DFT results

At the r2SCAN+rVV10 level, NbMoS2Se2 (Imm2) shows a formation energy of -1.01 eV per atom.

According to PET-OMAD-S+D3(BJ) (machine-learned potential), MgZnSSe (R3m) has a formation energy of -1.04 eV per atom.

At the PBEsol level, BiSb3Ge2O10 (#1) shows a formation energy of -1.51 eV per atom.

According to r2SCAN-L, KHI2 (#140) has a formation energy of -0.94 eV per atom.